Computed values

Crystal, System, Functional, Remark, Result
OH-terminated amorphous Al2O3 (7.2 OH nm⁻²), "surface Al atom (bonded to 5 O, and to P of the adsorbate; 2.0 Å below the adsorbate-free surface's top heavy atom) beside intact adsorbed PH3, coverage = 0.90/nm2", PBEsol ΔSCF on r²SCAN+rVV10 geometries, "its lab check passed, but had no case like this; one small patch, and a learned potential made the glass; the surface is metastable, as it has a lower form", Al 2p3/2 chemical shift referenced to the substrate's own Al 2p3/2 line 0.63 eV
clean RuAl(110) slab, "Al atom (bonded to 3 C, and to 2 Ru and Al of the surface) of intact adsorbed AlEt3, coverage = 1.00/nm2", r²SCAN ΔSCF on r²SCAN+rVV10 geometries, not checked against measurements, "core-level Al 2p3/2 binding-energy shift (relative to Al bonded to 3 C in gaseous AlEt3, after adding the adsorbate-free surface's work function) -1.90 eV; initial-state part of the Al 2p3/2 shift (relative to Al bonded to 3 C in gaseous AlEt3, after adding the adsorbate-free surface's work function) 0.78 eV; final-state (screening) part of the Al 2p3/2 shift (relative to Al bonded to 3 C in gaseous AlEt3, after adding the adsorbate-free surface's work function) -2.68 eV"
clean NiAl(110) slab, "surface Al atom (bonded to 6 Ni and 4 Al, and to C of the adsorbate; level with the adsorbate-free surface's top heavy atom) beside reacted ZnMe2 (split into CH3Zn (on Al and Ni) and CH3 (on Al and Ni)), coverage = 1.08/nm2", RPBE ΔSCF on r²SCAN+rVV10 geometries, "its lab check passed, but had no case like this; other products may be lower", Al 2p3/2 chemical shift referenced to the substrate's own Al 2p3/2 line 0.29 eV